Simulation summary

[transition-state theory on rev-vdW-DF2//r²SCAN+rVV10] bare Mo(110), reaction MoO2Cl2 → MoO2Cl* + Cl* at a full inhibitor layer of pinacolborane (bound by HBpin → BC6H12O2* + ½ H2; 2.6 per nm²), 1.54 nm² cell, gas at 10 Pa (remark: not checked against measurements; from a constrained structure, not a true saddle; its electronic state is in doubt; the adsorbed precursor is ionized, so this holds only at about one per cell; the top may be a constrained point on the way into the layer; with estimated vibrations): log10 of the surface reaction rate constant relative to the adsorbed state, k in s⁻¹, T = 400 °C = 0.7
[transition-state theory on HSE06-D3(BJ)//r²SCAN+rVV10] amorphous HfO2 with 6.7 OH/nm², reaction GaCl3 → GaCl2* + Cl* at a full inhibitor layer of (dimethylamino)trimethylsilane (bound by SiMe3(NMe2) + H* → SiC3H9* + C2H7N; 2.5 per nm²), supercell area 1.19 nm², p_gas = 10 Pa (remark: not checked against measurements; one patch of a glass that a learned potential made; with estimated vibrations): log10 of the surface reaction rate constant relative to the adsorbed state, k in s⁻¹, T = 250 °C = 0.0
[transition-state theory on HSE06-D3(BJ)//r²SCAN+rVV10] wurtzite-structure (B4) CoO(0001) with 5.7 bridging OH per nm², standing in for the native oxide of cobalt, reaction HfCl4 → HfCl3* + Cl* at a full inhibitor layer of butanethiol (bound by BuSH + OH* → C4H9S* + H2O; 5.7 per nm²), less one molecule per cell,, supercell area 1.40 nm², p_gas = 10 Pa (remark: not checked against measurements; from a constrained structure, not a true saddle; the top may be a constrained point on the way into the layer; the top of the way in, as none of the reaction's own was located; with estimated vibrations): log10 of the surface reaction rate constant relative to the adsorbed state, k in s⁻¹, T = 250 °C = -2.8
[transition-state theory on optB88-vdW//r²SCAN+rVV10] clean W(110), reaction [C2H5O]* + Mo(cht)(CO)3 → [C2H5O]Mo(cht)(CO)2* + CO (Mo(cht)(CO)3 = tricarbonyl(cycloheptatriene)molybdenum) at a full inhibitor layer of ethanol (bound by EtOH → C2H5O* + ½ H2; 6.7 per nm²), supercell area 1.48 nm², p_gas = 10 Pa (remark: not checked against measurements; from a constrained structure, not a true saddle; with estimated vibrations): log10 of the surface reaction rate constant relative to the adsorbed state, k in s⁻¹, T = 250 °C = -34.8
[transition-state theory on rev-vdW-DF2//r²SCAN+rVV10] amorphous SiO2 with 4.1 OH/nm², reaction O-[C3H9Si]* + SiH2I2 → O-SiH2I* + [C3H9Si]I at a full inhibitor layer of (dimethylamino)trimethylsilane (bound by SiMe3(NMe2) + H* → SiC3H9* + C2H7N; 2.8 per nm²), less one molecule per cell,, supercell area 1.45 nm², p_gas = 10 Pa (remark: not checked against measurements; one patch of a glass that a learned potential made; the slab has a lower form; with estimated vibrations): log10 of the surface reaction rate constant relative to the adsorbed state, k in s⁻¹, T = 400 °C = -4.8
[transition-state theory on ωB97M-V//r²SCAN+rVV10] amorphous Al2O3 with 7.2 OH/nm², reaction O-H* + Ru(EtCp)(NC4H4) → O-Ru(NC4H4)* + EtCpH (Ru(EtCp)(NC4H4) = (ethylcyclopentadienyl)(pyrrolyl)ruthenium), supercell area 1.11 nm², p_gas = 10 Pa (remark: r2SCAN+rVV10 missed its lab check on sticking probabilities; a lower path may exist; one patch of a glass that a learned potential made; the slab has a lower form): log10 of the surface reaction rate constant relative to the adsorbed state, k in s⁻¹, T = 250 °C = -15.0
[transition-state theory on optB88-vdW//r²SCAN+rVV10] bare WC(0001), ending in W, reaction Ru(tmm)(CO)3 → Ru(tmm)(CO)2* + CO* (Ru(tmm)(CO)3 = tricarbonyl(trimethylenemethane)ruthenium), 0.88 nm² cell, gas at 10 Pa (remark: r2SCAN+rVV10 missed its lab check on sticking probabilities; a lower path may exist; the adsorbed molecule has a nearly broken bond): log10 of the surface reaction rate constant relative to the adsorbed state, k in s⁻¹, T = 250 °C = 9.8
[transition-state theory on HSE06-D3(BJ)//r²SCAN+rVV10] Si(110) surface with each topmost Si atom capped by one hydrogen atom, reaction MoOCl4 → MoOCl3* + Cl* (opening one of the surface's Si-Si bonds), supercell area 1.25 nm², p_gas = 10 Pa (remark: r2SCAN+rVV10 missed its lab check on sticking probabilities; a higher saddle may lie on the way; a spin crossing wasn't calculated; an approximate top, which may be no true saddle; an electron probably moves on adsorption; its electronic state is in doubt): log10 of the surface reaction rate constant relative to the adsorbed state, k in s⁻¹, T = 250 °C = -1.5
[transition-state theory on optB88-vdW//r²SCAN+rVV10] clean Ru(0001), reaction [C5H14NSi]* + HfCp(NMe2)3 → NMe2* + [C5H14NSi]Hf(C5H5)(NMe2)2* (HfCp(NMe2)3 = (cyclopentadienyl)tris(dimethylamido)hafnium) at a full inhibitor layer of (dimethylamino)trimethylsilane (bound by SiMe3(NMe2) → SiC5H14N* + ½ H2; 1.9 per nm²), supercell area 1.57 nm², p_gas = 10 Pa (remark: not checked against measurements; from a constrained structure, not a true saddle; with estimated vibrations): log10 of the surface reaction rate constant relative to the adsorbed state, k in s⁻¹, T = 250 °C = -20.6
[transition-state theory on rev-vdW-DF2//r²SCAN+rVV10] hydroxylated hexagonal La2O3(0001), with 10.0 OH per nm², reaction O-H* + Hf(NMe2)4 → O-Hf(NMe2)3* + HNMe2 (Hf(NMe2)4 = tetrakis(dimethylamido)hafnium) at a full inhibitor layer of aniline (bound by aniline + OH* → C6H6N* + H2O; 3.3 per nm²), 1.20 nm² cell, gas at 10 Pa (remark: not checked against measurements; a higher saddle may lie on the way; an unconfirmed saddle; the slab has a lower form; the surface has many forms, and lower ones may exist; with estimated vibrations): log10 of the surface reaction rate constant relative to the adsorbed state, k in s⁻¹, T = 250 °C = -13.1
[transition-state theory on HSE06-D3(BJ)//r²SCAN+rVV10] model native oxide of Mo: a-MoO3, 4.1 OH nm⁻², reaction O-[C3H9Si]* + MoCl5 → O-MoCl4* + [C3H9Si]Cl at a full inhibitor layer of (dimethylamino)trimethylsilane (bound by SiMe3(NMe2) + H* → SiC3H9* + C2H7N; 2.7 per nm²), less one molecule per cell,, supercell area 1.46 nm², p_gas = 10 Pa (remark: not checked against measurements; its electronic state is in doubt; may be too low, as electrons probably enter the slab's coarsely sampled conduction band; one patch of a glass that a learned potential made; with estimated vibrations): log10 of the surface reaction rate constant relative to the adsorbed state, k in s⁻¹, T = 400 °C = -9.6
[transition-state theory on optB88-vdW//r²SCAN+rVV10] bare Cu(111), reaction Ru(tmm)(CO)3 → Ru(tmm)(CO)2* + CO* (Ru(tmm)(CO)3 = tricarbonyl(trimethylenemethane)ruthenium) at a full inhibitor layer of 1-hexyne (bound by BuCCH → C6H9* + ½ H2; 6.1 per nm²), 1.48 nm² cell, gas at 10 Pa (remark: not checked against measurements; a surface atom is drawn up, over an unknown barrier; from a constrained structure, not a true saddle; its electronic state is in doubt; with estimated vibrations): log10 of the surface reaction rate constant relative to the adsorbed state, k in s⁻¹, T = 250 °C = -18.5, log10 of the probability of reaction per gas-surface collision at 250 °C = -33.5
[transition-state theory on rev-vdW-DF2//r²SCAN+rVV10] clean Co(0001), reaction CoCp2 → Co(C5H5)* + C5H5* (CoCp2 = bis(cyclopentadienyl)cobalt) at a full inhibitor layer of acetic acid (bound by AcOH → C2H3O2* + ½ H2; 6.8 per nm²), less one molecule per cell,, supercell area 1.47 nm², p_gas = 10 Pa (remark: not checked against measurements; a structure isn't fully relaxed; from a constrained structure, not a true saddle; its electronic state is in doubt; the inhibitors move aside, over an unknown barrier; with estimated vibrations): log10 of the surface reaction rate constant relative to the adsorbed state, k in s⁻¹, T = 250 °C = -31.3
[transition-state theory on optB88-vdW//r²SCAN+rVV10] hydroxylated (0001) surface of wurtzite ZnO with 5.6 bridging OH groups per nm², reaction O-H* + HfCl4 → O-HfCl3* + HCl at a full inhibitor layer of aniline (bound by aniline + OH* → C6H6N* + H2O; 4.9 per nm²), less one molecule per cell,, supercell area 1.44 nm², p_gas = 10 Pa (remark: not checked against measurements; from a constrained structure, not a true saddle; the polar slab has an unscreened field; the reference layer relaxed to a lower form; the true top may be higher; with estimated vibrations): log10 of the surface reaction rate constant relative to the adsorbed state, k in s⁻¹, T = 250 °C = -2.1
[transition-state theory on rev-vdW-DF2//r²SCAN+rVV10] bare TiN(100), reaction RuO4 → RuO3* + O* at a full inhibitor layer of 1-hexyne (bound by BuCCH → C6H9* + ½ H2; 5.6 per nm²), less one molecule per cell,, 1.78 nm² cell, gas at 10 Pa (remark: not checked against measurements; a surface atom is drawn up, over an unknown barrier; from a constrained structure, not a true saddle; its electronic state is in doubt; the adsorbed precursor is ionized, so this holds only at about one per cell; the inhibitors move aside, over an unknown barrier; the top may be a constrained point on the way into the layer; the top of the way in, as none of the reaction's own was located; with estimated vibrations): log10 of the surface reaction rate constant relative to the adsorbed state, k in s⁻¹, T = 250 °C = 8.1
[transition-state theory on rev-vdW-DF2//r²SCAN+rVV10] H-terminated Si0.5Ge0.5(100)-(2×1) (one H per dimer atom), reaction MoCl5 → MoCl4* + Cl* (opening one of the surface's Si-Ge bonds), supercell area 1.22 nm², p_gas = 10 Pa (remark: this method missed its lab check on sticking probabilities; a higher saddle may lie on the way; its electronic state is in doubt; one random arrangement of the alloy; other bonds change too; with estimated vibrations): log10 of the surface reaction rate constant relative to the adsorbed state, k in s⁻¹, T = 250 °C = 2.9
[transition-state theory on rev-vdW-DF2//r²SCAN+rVV10] Cu2O(100) surface bearing 5.6 bridging OH groups per nm², representing the native oxide of copper, reaction HfCl4 → HfCl3* + Cl* at a full inhibitor layer of aniline (bound by aniline + OH* → C6H6N* + H2O; 4.2 per nm²), less one molecule per cell,, supercell area 1.43 nm², p_gas = 10 Pa (remark: not checked against measurements; a lower path may exist; from a constrained structure, not a true saddle; the top may be a constrained point on the way into the layer; with estimated vibrations): log10 of the surface reaction rate constant relative to the adsorbed state, k in s⁻¹, T = 250 °C = 6.8, log10 of the back-reaction rate constant in s⁻¹ at 250 °C = 1.1
[transition-state theory on optB88-vdW//r²SCAN+rVV10] CoSi2(111) (bare, Si-Co-Si termination), reaction HfCl4 → HfCl3* + Cl* at a full inhibitor layer of butanethiol (bound by BuSH → C4H9S* + H*; 3.6 per nm²), supercell area 1.10 nm², p_gas = 10 Pa (remark: not checked against measurements; an unconfirmed saddle; with estimated vibrations): log10 of the surface reaction rate constant relative to the adsorbed state, k in s⁻¹, T = 250 °C = 7.5
[transition-state theory on optB88-vdW//r²SCAN+rVV10] distorted cubic TaN(100), bare, reaction HfCl4 → HfCl3* + Cl* at a full inhibitor layer of butylphosphonic acid (bound by BuPO3H2 → PC4H10O3* + ½ H2; 5.2 per nm²), supercell area 1.54 nm², p_gas = 10 Pa (remark: not checked against measurements; a structure isn't fully relaxed; from a constrained structure, not a true saddle; its electronic state is in doubt; the ideal slab's distortion is peculiar to this cell; with estimated vibrations): log10 of the surface reaction rate constant relative to the adsorbed state, k in s⁻¹, T = 250 °C = -53.2
[transition-state theory on HSE06-D3(BJ)//r²SCAN+rVV10] hydroxylated rutile SnO2(110), with 4.7 terminal OH and 4.7 bridging OH per nm², reaction O-H* + HfCl4 → O-HfCl3* + HCl at a full inhibitor layer of (dimethylamino)trimethylsilane (bound by SiMe3(NMe2) + H* → SiC3H9* + C2H7N; 2.3 per nm²), 1.29 nm² cell, gas at 10 Pa (remark: not checked against measurements; from a constrained structure, not a true saddle; sensitive to the slab's thickness; with estimated vibrations): log10 of the surface reaction rate constant relative to the adsorbed state, k in s⁻¹, T = 250 °C = -3.0
[transition-state theory on HSE06-D3(BJ)//r²SCAN+rVV10] GaN(0001) surface terminated by OH on three quarters of the top Ga and by H2O on the remaining quarter, reaction MoCl5 → MoCl5* (in which the surface's O-H bond parts), supercell area 1.05 nm², p_gas = 10 Pa (remark: r2SCAN+rVV10 missed its lab check on sticking probabilities; a lower, reacted state exists; from a constrained structure, not a true saddle; includes a surface proton's move; the polar slab has an unscreened field; the slab has a lower form; with estimated vibrations): log10 of the surface reaction rate constant relative to the adsorbed state, k in s⁻¹, T = 250 °C = -2.8
[transition-state theory on rev-vdW-DF2//r²SCAN+rVV10] amorphous TiO2 with 4.1 OH/nm², reaction [C5H7O2]* + TiCl4 → Cl* + [C5H7O2]TiCl3* at a full inhibitor layer of acetylacetone (enol) (bound by Hacac + OH* → C5H7O2* + H2O; 2.0 per nm²), less one molecule per cell,, supercell area 1.46 nm², p_gas = 10 Pa (remark: not checked against measurements; from a constrained structure, not a true saddle; one patch of a glass that a learned potential made; with estimated vibrations): log10 of the surface reaction rate constant relative to the adsorbed state, k in s⁻¹, T = 250 °C = 7.2